Computed values

one O2 molecule on free-standing graphene with a six-atom hole (one ring) whose 6 rim atoms are replaced by N, at the transition state for passing through; r2SCAN+rVV10; harmonic wavenumber ν̃ of the highest-frequency guest mode (rigid membrane) 1666 1/cm; ω$_{harm}$ of the guest (2nd highest mode, fixed sheet) 188 1/cm; guest harmonic frequency ω (mode 3 in descending order, sheet held stationary) 186 1/cm; guest harmonic frequency ω (4th highest mode, fixed sheet) 156 1/cm; guest harmonic frequency ω (5th highest mode, fixed sheet) 154 1/cm
single NO molecule on freestanding monolayer h-BN with a pore formed by removing one N atom and its three neighbors and replacing the 6 edge atoms with O, at the saddle point for passage through the sheet; r2SCAN+rVV10; harmonic wavenumber ν̃ of the highest-frequency guest mode (rigid membrane) 2005 1/cm; ω$_{harm}$ of the guest (2nd highest mode, fixed sheet) 280 1/cm; guest harmonic frequency ω (mode 3 in descending order, sheet held stationary) 246 1/cm; guest harmonic frequency ω (4th highest mode, fixed sheet) 236 1/cm; guest harmonic frequency ω (5th highest mode, fixed sheet) 173 1/cm; imaginary frequency along the reaction coordinate with the sheet fixed 127 1/cm
one Cl atom on free-standing graphene with a six-atom hole (one ring) whose 6 rim atoms each carry one H, at the transition state for passing through; r2SCAN+rVV10; harmonic wavenumber ν̃ of the highest-frequency guest mode (rigid membrane) 299 1/cm; ω$_{harm}$ of the guest (2nd highest mode, fixed sheet) 269 1/cm; harmonic wavenumber of the guest with the sheet held still (3rd highest mode, negative if imaginary) -144 cm-1
one Ne atom on free-standing graphene with a divacancy whose 4 rim atoms are replaced by O, at the transition state for passing through; r2SCAN+rVV10; harmonic wavenumber ν̃ of the highest-frequency guest mode (rigid membrane) 440 1/cm; ω$_{harm}$ of the guest (2nd highest mode, fixed sheet) 431 1/cm; imaginary frequency along the reaction coordinate with the sheet fixed 215 1/cm
one H2 molecule on free-standing pristine hexagonal bilayer SiO2, at the transition state for passing through; r2SCAN+rVV10 (remark: within the noise); guest harmonic frequency ω (4th highest mode, fixed sheet) 93 1/cm; guest harmonic frequency ω (5th highest mode, fixed sheet) 75 1/cm
one F atom on free-standing monolayer h-BN with a single B vacancy, at the transition state for passing through; r2SCAN+rVV10 (remark: within the noise); harmonic wavenumber of the guest with the sheet held still (3rd highest mode, negative if imaginary) -87 cm-1
free-standing 1H-WS$_{2}$ monolayer with one top-face S monovacancy and a single Br atom on the sheet, at the saddle point for passage through the sheet; r2SCAN+rVV10 (remark: bonds of the sheet break open); harmonic wavenumber ν̃ of the highest-frequency guest mode (rigid membrane) 321 1/cm; ω$_{harm}$ of the guest (2nd highest mode, fixed sheet) 215 1/cm; guest harmonic frequency ω (mode 3 in descending order, sheet held stationary) 138 1/cm
one O atom on free-standing monolayer 1H-MoS2 with O in place of one S of the upper face, at the transition state for passing through; r2SCAN+rVV10 (remark: bonds of the sheet break open; changing places with one of the sheet's atoms may be far easier); harmonic wavenumber ν̃ of the highest-frequency guest mode (rigid membrane) 721 1/cm; ω$_{harm}$ of the guest (2nd highest mode, fixed sheet) 519 1/cm; harmonic wavenumber of the guest with the sheet held still (3rd highest mode, negative if imaginary) -300 cm-1
isolated He atom on suspended pristine monolayer h-BN, at the saddle point for passage through the sheet; r2SCAN+rVV10; harmonic wavenumber ν̃ of the highest-frequency guest mode (rigid membrane) 1723 1/cm; ω$_{harm}$ of the guest (2nd highest mode, fixed sheet) 1721 1/cm; imaginary frequency along the reaction coordinate with the sheet fixed 1052 1/cm
single C atom on a freestanding h-BN monolayer with one B vacancy, as landed; r2SCAN+rVV10; harmonic wavenumber ν̃ of the highest-frequency guest mode (rigid membrane) 1106 1/cm; ω$_{harm}$ of the guest (2nd highest mode, fixed sheet) 1105 1/cm; guest harmonic frequency ω (mode 3 in descending order, sheet held stationary) 409 1/cm
single Br atom on a freestanding h-BN monolayer with one B vacancy, at the saddle point for passage through the sheet; r2SCAN+rVV10; harmonic wavenumber ν̃ of the highest-frequency guest mode (rigid membrane) 300 1/cm; ω$_{harm}$ of the guest (2nd highest mode, fixed sheet) 223 1/cm
F/V_C-graphene (one F atom, single vacancy, free-standing sheet), as landed; r2SCAN+rVV10; harmonic wavenumber ν̃ of the highest-frequency guest mode (rigid membrane) 719 1/cm; ω$_{harm}$ of the guest (2nd highest mode, fixed sheet) 311 1/cm; guest harmonic frequency ω (mode 3 in descending order, sheet held stationary) 257 1/cm
H/V_C-graphene (one H atom, single vacancy, free-standing sheet), as landed; r2SCAN+rVV10; harmonic wavenumber ν̃ of the highest-frequency guest mode (rigid membrane) 3137 1/cm; ω$_{harm}$ of the guest (2nd highest mode, fixed sheet) 1248 1/cm; guest harmonic frequency ω (mode 3 in descending order, sheet held stationary) 895 1/cm
isolated N atom on suspended pristine monolayer h-BN, as landed; r2SCAN+rVV10; harmonic wavenumber ν̃ of the highest-frequency guest mode (rigid membrane) 681 1/cm; ω$_{harm}$ of the guest (2nd highest mode, fixed sheet) 493 1/cm; guest harmonic frequency ω (mode 3 in descending order, sheet held stationary) 307 1/cm
one Cl atom on free-standing monolayer h-BN with a divacancy, at the transition state for passing through; r2SCAN+rVV10 (remark: bonds of the sheet break open); harmonic wavenumber ν̃ of the highest-frequency guest mode (rigid membrane) 497 1/cm; ω$_{harm}$ of the guest (2nd highest mode, fixed sheet) 442 1/cm
Br/graphene (single atom, free-standing sheet, C₆-ring vacancy with its 6 edge atoms replaced by O), at the saddle point for passage through the sheet; r2SCAN+rVV10; harmonic wavenumber ν̃ of the highest-frequency guest mode (rigid membrane) 135 1/cm; ω$_{harm}$ of the guest (2nd highest mode, fixed sheet) 119 1/cm